Computed values

compound; case; functional; remark; ΔBE(Al 2p3/2) vs. the substrate peak [eV]; initial-state component of the Al 2p3/2 binding energy shift with respect to the substrate line [eV]; Al 2p3/2 XPS shift due to final-state effects, measured from the substrate's own peak [eV]
OH-terminated amorphous Al2O3 (7.2 OH nm⁻²); "surface Al atom (bonded to 4 O, and to C of the adsorbate; 1.6 Å below the adsorbate-free surface's top heavy atom) beside intact adsorbed MgCp2, coverage 0.90 × 10¹⁴ cm⁻²"; r2SCAN ΔSCF on r2SCAN+rVV10 geometries; "its lab check passed, but had no case like this; one small patch, and a learned potential made the glass; the surface is metastable, as it has a lower form; partly dissociated, with a bond stretched by over 18%; a bond of the surface opens"; 0.12; 0.40; -0.28